DFT results

[r2SCAN+rVV10] otherwise bare amorphous HfO2 slab carrying 15.1 adsorbed HF per nm², surface area of 1.20 nm² per cell (remark: a rebuilt layer, which a real surface needn't reach; from a provisional projection; one patch of a glass that a learned potential made): mean F-Hf ICOHP (added F bonded to 2 Hf) = -3.71 eV, mean F-Hf bond order ICOBI (added F bonded to 2 Hf) = 0.38